Calculations on ordered SnSe1.25S0.75 (No. 8) with PBE+D3(BJ) yield a hole mass (harmonic mean over directions) of 0.769 m_e.
With revPBE, we obtain for SiGeO4 (C2221) a hole mass (harmonic mean over directions) of 2.598 m_e.
With r²SCAN, we obtain for Ca4BiSbO (No. 63) a hole mass (harmonic mean over directions) of 0.264 m_e and an energy of mixing from Ca4Sb2O and Ca4Bi2O in the I4/mmm structure of 0.786 meV/atom.
Calculations on a 2D sheet of beta-GaSe (No. 194) (2L) with PBE+D3(BJ) yield a hole mass (harmonic mean over directions) of 2.110 m_e.
Calculations on LiAlS2 (No. 160) with GGA-PBE (remark: doubtful) yield a hole mass (harmonic mean over directions) of 0.906 m_e.
Calculations on ordered Mg0.5Zn0.5Se (No. 160) with GGA-PBE yield a hole mass (harmonic mean over directions) of 0.323 m_e.
Calculations on GeSb2Se4 (No. 160) with r2SCAN+rVV10 yield a hole mass (harmonic mean over directions) of 0.151 m_e.
With revPBE, we obtain for ZrTi2GeO8 (No. 6) (remark: doubtful) a hole mass (harmonic mean over directions) of 4.675 m_e.
With GGA-PBEsol, we obtain for Cu3TaTeSe3 (No. 160) a hole mass (harmonic mean over directions) of 0.487 m_e, a shear modulus (Hill average) of 24.75 GPa, a Young's modulus (Hill average) of 61.26 GPa, a highest zone-centre vibration of the computed cell of 276.7 cm⁻¹ and an energy of mixing from Cu3TaTe4 and Cu3TaSe4 in the P-43m structure of -0.585 meV/atom.
Calculations on HfSn2S5Se (Cm) with rev-vdW-DF2 yield a hole mass (harmonic mean over directions) of 0.426 m_e.
With r²SCAN, we obtain for Pb3ZrHfSnO9 (No. 8) (remark: doubtful) a hole mass (harmonic mean over directions) of 0.946 m_e.
Calculations on a 2D sheet of ordered In0.75Ga0.25Se (No. 6) (layer number N = 1) with PBE+D3(BJ) (remark: doubtful) yield a hole mass (harmonic mean over directions) of 7.051 m_e.
Calculations on Cs3CuO (No. 194) with DFT-LDA yield a hole mass (harmonic mean over directions) of 6.972 m_e and a highest zone-centre vibration of the computed cell of 354.9 cm⁻¹.
Calculations on a 2D sheet of 4H-CdI2 (No. 186) (layer number N = 1) with DFT-LDA yield a hole mass (harmonic mean over directions) of 0.622 m_e.
Calculations on In6AlGaN8 (No. 8) with GGA-PBEsol yield a hole mass (harmonic mean over directions) of 0.181 m_e and an energy of mixing from In3GaN4 and In3AlN4 in the Cm structure of 0.446 meV/atom.
Calculations on a sheet of GaS (P-6m2) (1 layer) with DFT-LDA yield a hole mass (harmonic mean over directions) of 3.953 m_e.
With GGA-PBE, we obtain for ScAlBr4Cl2 (No. 2) a hole mass (harmonic mean over directions) of 0.802 m_e and an energy of mixing from ScAlCl6 and ScAlBr6 in the R-3 structure of 7.698 meV/atom.
Calculations on ordered Sn0.1Ge0.1Si0.8 (No. 1) with AM05 yield a hole mass (harmonic mean over directions) of 0.196 m_e.
Calculations on a 2D sheet of Mo4TeSeS6 with RPBE yield a hole mass (harmonic mean over directions) of 0.659 m_e.
With GGA-PBE, we obtain for Sb2SeTe2 (Cm) (remark: doubtful: the gap is so narrow that the bands may be inverted) a hole mass (harmonic mean over directions) of 0.574 m_e.
With GLLB-SC, we obtain for a 2D sheet of BN (No. 187) (layer number N = 1) a hole mass (harmonic mean over directions) of 0.765 m_e.
Calculations on ordered WS1.5Se0.5 (No. 6) with DFT-LDA yield a hole mass (harmonic mean over directions) of 0.668 m_e.
With DFT-LDA, we obtain for Mg2ZnCdCl8 (No. 2) (remark: doubtful) a hole mass (harmonic mean over directions) of 1.246 m_e.
With GGA-PBE, we obtain for NaAg3Ta2Sb2O12 (No. 146) a hole mass (harmonic mean over directions) of 2.560 m_e and an energy of mixing from Ag2TaSbO6 and Na2TaSbO6 in the R-3 structure of -0.560 meV/atom.
With PBEsol+D3(BJ)+U, we obtain for Be3ZnSSe3 (No. 160) a hole mass (harmonic mean over directions) of 0.389 m_e.
With WC, we obtain for Al3Ga3As4Sb2 (No. 8) a hole mass (harmonic mean over directions) of 0.123 m_e.
Calculations on CSi11 (No. 5) with r²SCAN yield a hole mass (harmonic mean over directions) of 0.246 m_e.
With r²SCAN, we obtain for Al2ZrO5 (No. 63) a hole mass (harmonic mean over directions) of 1.183 m_e, a shear modulus (Hill average) of 77.38 GPa, a Young's modulus (Hill average) of 201.7 GPa, a Poisson's ratio (Hill average) of 0.303, a longitudinal speed of sound in a polycrystal of 8.083 km/s and a transverse speed of sound in a polycrystal of 4.296 km/s.
Calculations on a 2D sheet of ordered W0.5Mo0.5S2 (No. 59) (2L) with r2SCAN+rVV10 yield a hole mass (harmonic mean over directions) of 0.991 m_e.
With GGA-PBE, we obtain for Y2Ga2AlN5 (Cm) a hole mass (harmonic mean over directions) of 0.565 m_e.
Calculations on Ga4Al2P3N3 (No. 21) with r²SCAN (remark: doubtful) yield a hole mass (harmonic mean over directions) of 0.531 m_e.
With r2SCAN+D3(BJ), we obtain for a 2D sheet of HfSSe (No. 12) (2L) a hole mass (harmonic mean over directions) of 0.208 m_e.